Simulation summary

Compound & Symmetry & Case & Functional & Result \\
\hline
LaSrO2Br & I4mm & - & DFT (r2SCAN) & density 4.942 g/cm³; mean distance to the nearest neighbour 2.589 Å; lattice constant a 4.154 Å; lattice constant c 13.18 Å; mean distance from the Sr site to its 4 nearest neighbours 2.419 Å \\
RhTl₂F₆ & Fm3̄m & -3% [110] uniaxial strain & DFT (r2SCAN) & density 6.731 g/cm³; mean distance to the nearest neighbour 2.140 Å; shortest distance from Rh to its first shell of neighbours 1.902 Å; longest distance from Rh to its first shell of neighbours 1.957 Å; mean transverse strain 2.455 % \\